InSe [C2/c, #15] by r2SCAN+rVV10 → net magnetic moment μ 0.0 Bohr magnetons per atom
Nb2FeC [P63/mmc, #194] by DFT (PBEsol) (remark: the magnetic order is undecided) → net magnetic moment μ 0.0 Bohr magnetons per atom